First-principles data

Crystal, Space group, Case, measured, Theory, Calculated energy band gap [eV]
trigonal Mg3As2, -, -, "Mg3As2 (cubic, Ia-3): band gap = 2.6 eV", r²SCANh, 1.84
YGaAl2N4, P3m1, -, -, PBE, 2.08
Al4 As1 P3, Pm, -, -, WC, 1.65
Pt1 S4 Zr1, -, "two-dimensional crystal, uniaxial strain ε_yy = +2%, y in-plane and ⊥ shortest lattice vector", -, GLLB-SC, 1.51